The complex formed by the H interstitial and substitutional Mg on the Hf site (H_i–Mg_Hf) in monoclinic HfO2 (spin-1/2 center with charge 0 and roughly C1 symmetry) was studied in DD-PBE0 on HSE06 geometries (remark: this charge is never the stable one), where its total spin population on the H atoms equals 0.00 electrons, its total spin population on the Hf atoms equals -0.03 electrons, its total spin population on the Mg atoms equals 0.00 electrons and its total spin population on the O atoms equals 1.03 electrons.